Simulation summary

Q: What does DFT-PBEsol give for Mg2Sc2Li (space group I4/mmm, tetragonal)?
A: The electronic DOS in a window of about ±0.2 eV centered on the Fermi energy is 1.026 states/eV per atom.

Q: What does LDA+SOC give for germanium disulfide (space group I-42d, tetragonal) (ε = +3% along [001], all other strain components zero)?
A: The computed direct gap Eg,dir is 2.497 eV.

Task: estimate the rVV10 result for VSn3S7Se (space group P3m1, trigonal) (-3% isotropic strain within the (0001) plane).
Answer: electronic DOS in a window of about ±0.4 eV centered on the Fermi energy 0.279 states/eV per atom, spin polarisation near the Fermi level 69.10 %, maximum local spin moment 1.093 μB, strain energy 15.86 meV per atom and mean in-plane stress σ∥ (positive = tensile) -4.072 GPa

Task: estimate the vdW-DF2 result for ZrW2NbC4 (space group C2/m, monoclinic).
Answer: electronic DOS in a window of about ±0.2 eV centered on the Fermi energy 0.293 states/eV per atom